| Compound | Space group | Theory | Net moment [μB/atom] |
|---|---|---|---|
| ScAlCO | P-3m1 | r2SCAN+rVV10 | 0.0 |
| Pt6InSn | P4/mmm | DFT-PBEsol | 0.0 |
| Ca5V3O13 | P63/m | DFT-r2SCAN | 0.0 |
| Li2FeCoAs2 | P-4m2 | DFT-r2SCAN | 0.0 |
| CuBe2BS4 | I-42m | DFT-HSE06 | 0.0 |
| RbCrTiV2O8 | Cm | DFT-r2SCAN | 0.0 |
| CdGeS2 | R-3m | HSE06+D3 | 0.0 |
| Lu2Cu6In3GaO12 | P-31m | r2SCAN+U | 0.0 |
| LuB3O6 | R3c | DFT-r2SCAN | 0.0 |
| Ca6CuSn2N | Fm-3m | DFT-r2SCAN | 0.0 |
| Ge2SeS | Pmc21 | r2SCAN+D4 | 0.0 |
| SrSc4Si5O17 | P21/m | r2SCAN0 | 0.0 |